DFT results

## diamond cubic Si [Fd3̄m], complex of a substitutional Au atom and a substitutional S atom (Au_Si–S_Si), charge 0, spin 1/2, about Cs symmetry, nucleus: Au with 3 Si at 2.35 to 2.38 Å and 1 S at 2.77 Å, part of the defect and with the most spin
PBEsol on HSE06 geometries results
remark: transition-metal guests' couplings missed their lab check; the orbital term is left out, and may be large
isotropic HFCC of gold-197: -14.9 MHz
¹⁹⁷Au hyperfine anisotropy parameter (A∥ − a_iso)/2: 15.6 MHz